{"formula": "C2H4 adsorbed on bare Ni(111)", "case": "coverage 1.20 per nm², intact", "xc": "RPBE", "shortest bond from adsorbate C to surface Ni [Å]": 2.00}